{"compound": "Pt5AuIn2", "space_group": "I4/mmm", "method": "PET-OMAD-S (machine-learned potential)", "remark": "without LO-TO splitting", "ω_max(Γ) [cm^-1]": 187}
{"compound": "SnAu3CaGe", "space_group": "P-6m2, no. 187", "method": "PET-OMat-S (machine-learned potential)", "remark": "without LO-TO splitting", "ω_max(Γ) [cm^-1]": 157}